CHC(CH)O(ads) → CHC(C)O(ads) + H(ads) on the Ru(10-15) surface by optB88-vdW//rev-vdW-DF2 (remark: not checked against measurements) -> reaction energy (each species adsorbed separately) -0.17 eV
bond cleavage in CH2C(C)CHCHC* yielding CHCHC* and CH2CC* on the Sc/Si-terminated (010) facet of ScSi (axes chosen so that c < a < b) by RPBE//rev-vdW-DF2 (remark: not checked against measurements) -> reaction energy (each species adsorbed separately) 0.21 eV
COH* dissociation to CO* + H* over ε-TaN(10-11) with N termination by rev-vdW-DF2 (remark: not checked against measurements) -> reaction energy (each species adsorbed separately) -1.10 eV
fragmentation of cyclo[CH(SiI2)CHCHCHCH] into cyclopentadienyl and SiI2 (all species adsorbed) on the Si-terminated (10-11) plane of MoSi2 in its hexagonal phase by rev-vdW-DF2 (remark: not checked against measurements; the surface itself rearranges) -> reaction energy (each species adsorbed separately) -0.02 eV